Computed values

compound; space group; case; method; V/N [Å3/atom]
Ba3Sc2Cu2O5S2; I4/mmm; -; r2SCAN; 16.7
Sr2SnO4; P4_2/ncm; under uniaxial strain of -1% in the [001] direction; PET-OMAD-S+D3(BJ) (machine-learned potential); 14.4